compound	space group	functional	ρ × λ (worst axis) [×10⁻¹⁶ Ω m²]
BaLa₃Te₄	Cmmm	r²SCAN+rVV10	22.3